DD-PBE0 on HSE06 geometries run on zinc-blende GaAs in F-43m, interstitial C, charge +1, spin 1/2, about C2v symmetry, nucleus: As with 1 C at 1.92 Å and 3 Ga at 2.46 to 2.61 Å, 1.92 Å from the atom with the most spin, mean of 2 alike finished: quadrupole coupling constant e²qQ/h of ⁷⁵As = 82.6 MHz, local spin population from Voronoi analysis = 0.016 electrons
DD-PBE0 on HSE06 geometries run on low quartz (silica), pair made of a nitrogen-on-oxygen substitution and an arsenic-on-silicon substitution, charge +1, spin 1/2, about C1 symmetry, nucleus: As with 3 O at 1.68 Å and 1 N at 1.76 Å, part of the defect, 1.76 Å from the atom with the most spin finished: quadrupole coupling constant e²qQ/h of ⁷⁵As = -51.8 MHz, local spin population from Voronoi analysis = 0.003 electrons